DFT results

## ordered K0.25Na0.75PaO3 (space group Im-3)
r²SCAN results
formation energy: -3.32 eV per atom